First-principles data

Crystal	System	Method	Remark	Result
amorphous In-Ga-Zn oxide (In:Ga:Zn = 10:1:1)	O atom (bonded to 2 In, 1 Ga and 1 Zn; 3.33 Å from the defect) at an O vacancy holding two H (charge +2; as one H on metal and a hydroxyl; the missing O was bonded to 3 In and 1 Ga; nearest metals Ga at 1.8 Å, In at 2.2 Å, In at 2.5 Å, In at 2.8 Å and In at 3.6 Å)	LAK on r²SCAN geometries	such values missed their lab check; a learned potential made the glass; includes a lasting rearrangement of the glass	¹⁷O quadrupole coupling constant (C_Q) 1.74 MHz
amorphous In-Zn-O with In:Zn = 5:1	O atom (bonded to 3 In and 1 Zn at 2.10 to 2.12 Å), undefected host, quenched structure no. 5	r²SCAN with semicore states	such values missed their lab check; a learned potential made the glass	¹⁷O quadrupole coupling constant (C_Q) -1.92 MHz
non-crystalline In–Ga–Zn oxide with [In]:[Ga]:[Zn] = 3:2:1	O atom (bonded to 3 In and 1 Ga; 3.64 Å from the defect) at an O vacancy (charge +2; the missing O was bonded to 3 In and 1 Ga; nearest metals In at 2.3 Å, In at 2.4 Å, Ga at 2.4 Å, In at 2.5 Å and Ga at 3.7 Å)	DFT-r2SCAN	such values missed their lab check; a learned potential made the glass	¹⁷O quadrupole coupling constant (C_Q) 4.27 MHz; quadrupolar asymmetry 0.53
In2O3 in the amorphous phase	O atom (bonded to 4 In; 2.61 Å from the defect) at an O vacancy with one H 3.3 Å away (charge -1; as H on metal; the missing O was bonded to 3 In; the metals nearest to the vacant site are In at 1.4 Å, In at 1.9 Å, In at 2.3 Å, In at 3.1 Å and In at 3.8 Å)	HSE06 on r²SCAN geometries	such values missed their lab check; a learned potential made the glass; metals trap two of the electrons, and in HSE06 such forms are almost never as stable as charge +1; the sign means little, as η is near 1	¹⁷O quadrupole coupling constant (C_Q) -2.22 MHz
amorphous In-Zn-O with In:Zn = 1:3	O atom (bonded to 2 In and 2 Zn; 2.65 Å from the defect) at an O vacancy with one H 2.1 Å away (charge -1; as H on metal; the missing O was bonded to 2 In and 2 Zn; the metals nearest to the vacant site are Zn at 1.7 Å, In at 2.0 Å, Zn at 2.3 Å, In at 2.6 Å and Zn at 2.6 Å)	HSE06 on r²SCAN geometries	such values missed their lab check; a learned potential made the glass; it may ionize in a larger cell; metals trap two of the electrons, and in HSE06 such forms are almost never as stable as charge +1	¹⁷O quadrupole coupling constant (C_Q) -3.00 MHz
non-crystalline In–Ga–Zn oxide with [In]:[Ga]:[Zn] = 4:1:1	O atom (bonded to 3 In and 1 Zn; 3.96 Å from the defect) at interstitial H (charge +1; as a hydroxyl; nearest metals Ga at 2.7 Å, In at 2.7 Å, In at 2.8 Å, In at 2.9 Å and In at 3.0 Å)	LAK on r²SCAN geometries	such values missed their lab check; a learned potential made the glass; includes a lasting rearrangement of the glass	¹⁷O quadrupole coupling constant (C_Q) -3.73 MHz
non-crystalline In–Ga–Zn oxide with [In]:[Ga]:[Zn] = 1:2:1	O atom (neighbours Ga at 1.91 Å (which has 3 O), In at 2.09 Å (6 O), In at 2.10 Å (6 O); 3.18 Å from the defect) at an O vacancy (charge 0; the missing O was bonded to 1 In and 2 Ga; nearest metals Ga at 1.5 Å, Ga at 1.8 Å, In at 2.9 Å, In at 2.9 Å and Zn at 3.2 Å)	DFT-r2SCAN	such values missed their lab check; a learned potential made the glass	¹⁷O quadrupole coupling constant (C_Q) 3.38 MHz; quadrupolar asymmetry 0.10
amorphous Ga-Zn-O with Ga:Zn = 1:2	O atom (of a hydroxyl; neighbours Zn at 1.91 Å (which has 4 O), Zn at 1.96 Å (4 O); H at 0.984 Å; 0.98 Å from the defect) at interstitial H (charge +1; as a hydroxyl; nearest metals Zn at 2.3 Å, Zn at 2.4 Å, Ga at 2.5 Å, Zn at 2.8 Å and Zn at 3.0 Å)	LAK on r²SCAN geometries	such values missed their lab check; a learned potential made the glass	¹⁷O quadrupole coupling constant (C_Q) 6.61 MHz; quadrupolar asymmetry 0.47
amorphous In-Ga-Zn oxide (In:Ga:Zn = 1:3:2)	O atom (bonded to 1 In, 1 Ga and 2 Zn; 3.38 Å from the defect) at an O vacancy holding one H (charge -1; as H on metal; the missing O was bonded to 2 Ga and 1 Zn; nearest metals Ga at 1.6 Å, Zn at 1.7 Å, Ga at 1.9 Å, Ga at 2.9 Å and Zn at 3.4 Å)	HSE06 on r²SCAN geometries	such values missed their lab check; a learned potential made the glass; it may ionize in a larger cell; metals trap two of the electrons, and in HSE06 such forms are almost never as stable as charge +1; the sign means little, as η is near 1	¹⁷O quadrupole coupling constant (C_Q) -2.99 MHz
amorphous In-Ga-O with In:Ga = 1:1	O atom (bonded to 2 In and 2 Ga; to 2 In and 1 Ga without the defect; 3.97 Å from the defect) at an O vacancy holding one H (charge -1; as H on metal; the missing O was bonded to 1 In and 2 Ga; nearest metals Ga at 1.7 Å, In at 2.0 Å, Ga at 3.0 Å, Ga at 3.5 Å and Ga at 3.5 Å)	DFT-r2SCAN	such values missed their lab check; a learned potential made the glass; it may ionize in a larger cell; metals trap two of the electrons, and in HSE06 such forms are almost never as stable as charge +1; includes a lasting rearrangement of the glass	¹⁷O quadrupole coupling constant (C_Q) 2.18 MHz; quadrupolar asymmetry 0.11
non-crystalline In–Ga–Zn oxide with [In]:[Ga]:[Zn] = 3:1:1	O atom (bonded to 1 In, 1 Ga and 2 Zn; 3.34 Å from the defect) at an O vacancy (charge +2; the missing O was bonded to 2 In and 2 Zn; nearest metals In at 2.0 Å, In at 2.2 Å, Zn at 2.6 Å, Zn at 2.9 Å and Zn at 3.1 Å)	DFT-r2SCAN	such values missed their lab check; a learned potential made the glass; includes a lasting rearrangement of the glass	¹⁷O quadrupole coupling constant (C_Q) -1.99 MHz; quadrupolar asymmetry 0.36
amorphous In-Ga-Zn oxide (In:Ga:Zn = 5:1:6)	O atom (bonded to 2 In and 2 Zn; 3.37 Å from the defect) at an O vacancy holding two H (charge 0; as one H on metal and a hydroxyl; the missing O was bonded to 2 In and 1 Ga; nearest metals Ga at 1.9 Å, In at 2.3 Å, In at 2.5 Å, Zn at 3.2 Å and Zn at 3.8 Å)	DFT-r2SCAN	such values missed their lab check; a learned potential made the glass; it may ionize in a larger cell	¹⁷O quadrupole coupling constant (C_Q) 4.57 MHz; quadrupolar asymmetry 0.67
amorphous In-Ga oxide (In:Ga = 2:1)	O atom (bonded to 3 In and 1 Ga; 3.19 Å from the defect) at an O vacancy (charge +2; the missing O was bonded to 2 In and 1 Ga; nearest metals In at 2.0 Å, In at 2.1 Å, Ga at 2.4 Å, In at 2.9 Å and Ga at 3.4 Å)	DFT-r2SCAN	such values missed their lab check; a learned potential made the glass; includes a lasting rearrangement of the glass	¹⁷O quadrupole coupling constant (C_Q) -3.23 MHz; quadrupolar asymmetry 0.71
non-crystalline In–Ga–Zn oxide with [In]:[Ga]:[Zn] = 2:1:3	O atom (bonded to 1 In, 2 Ga and 1 Zn; 3.25 Å from the defect) at interstitial H (charge +1; as a hydroxyl; nearest metals In at 2.5 Å, In at 2.6 Å, Ga at 2.6 Å, Zn at 2.7 Å and In at 2.7 Å)	DFT-r2SCAN	such values missed their lab check; a learned potential made the glass	¹⁷O quadrupole coupling constant (C_Q) -2.47 MHz; quadrupolar asymmetry 0.52
non-crystalline In–Ga–Zn oxide with [In]:[Ga]:[Zn] = 1:1:2	O atom (bonded to 2 In and 2 Zn; 2.41 Å from the defect) at an O vacancy (charge +2; the missing O was bonded to 1 In and 2 Zn; nearest metals Zn at 2.0 Å, Zn at 2.4 Å, In at 2.7 Å, Ga at 3.1 Å and Ga at 3.5 Å)	LAK on r²SCAN geometries	such values missed their lab check; a learned potential made the glass	¹⁷O quadrupole coupling constant (C_Q) -2.06 MHz
amorphous Ga-Zn-O with Ga:Zn = 1:1	O atom (bonded to 2 Ga and 2 Zn; 2.60 Å from the defect) at an O vacancy (charge +2; the missing O was bonded to 2 Ga and 2 Zn; nearest metals Ga at 2.2 Å, Zn at 2.4 Å, Zn at 2.5 Å, Ga at 2.6 Å and Ga at 3.2 Å)	HSE06 on r²SCAN geometries	such values missed their lab check; a learned potential made the glass	¹⁷O quadrupole coupling constant (C_Q) 2.87 MHz